{"compound": "1T-TiS2", "space_group": "P-3m1", "system": "I substituting for S, 1 in 18", "method": "HSE06+D3(BJ)", "calculated widest gap near the Fermi level [eV]": 0.777, "calculated gap between filled and empty levels [eV]": 0.000, "experiment": "undoped TiS2 (C6 (CdI2 type), P-3m1): optical gap = 0.7 eV (298 K, near-stoichiometric, slightly Ti-rich)"}